Computed values

Task: estimate the GGA-PBE result for Ti2PN [P4/mmm] (at 9 GPa).
Answer: change in volume -4.612 %

Q: What does GGA-PBEsol give for ScInN2 [R-3m] (at 6 GPa)?
A: The change in volume is -2.836 %.

Q: What does GGA-PBEsol give for SnSi7Ge8 [P-4m2] (at 6 GPa)?
A: The change in volume is -6.454 %.

Task: estimate the rev-vdW-DF2 result for In2Al4N5Sb [P3m1] (at 2 GPa).
Answer: change in volume -2.136 %

Q: What does GGA-PBEsol give for CaSrSn2O6 [P4/mmm] (at 8 GPa)?
A: The change in volume is -4.418 %.

Task: estimate the r²SCAN result for Sn2Si2CGe3 [R3m] (at 2 GPa).
Answer: change in volume -2.625 %

Task: estimate the GGA-PBE result for Ca3TiCAs2 [P-6m2] (at 1 GPa) (remark: not the ground state).
Answer: change in volume -1.798 %

Q: What does GGA-PBEsol give for Cu2PF [R-3m] (at 6 GPa)?
A: The change in volume is -5.484 %.

Task: estimate the r²SCAN result for CuInSn [I4mm] (at 1 GPa).
Answer: change in volume -1.665 %

Q: What does GGA-PBEsol give for Hf2ZrO6 [P-3m1] (at 10 GPa)?
A: The change in volume is -3.492 %.

Q: What does GGA-PBEsol give for ScGa2AlO6 [P4/mmm] (at 3 GPa)?
A: The change in volume is -2.301 %.

Q: What does GGA-PBE give for γ-molybdenum monocarbide (at 3 GPa)?
A: The change in volume is -0.848 %.